Calculations on MoSi2-type Ti2Pd (I4/mmm) (-0.75% biaxial strain in the (110) plane) with HSE06 hybrid DFT yield a lowest q = 0 optical phonon frequency ν_opt (minus sign if imaginary) of 150.9 1/cm. Calculations on Y2Ni2Ga (Immm) (+0.75% biaxial strain in the (001) plane) with r2SCAN meta-GGA yield a lowest q = 0 optical phonon frequency ν_opt (minus sign if imaginary) of 125.8 1/cm.